PbSnMgTe3 in No. 12, 57% unlike-species pairs, C2 ordering
functional: mBJ
direction-averaged hole mass mh (harmonic mean): 0.156 m_0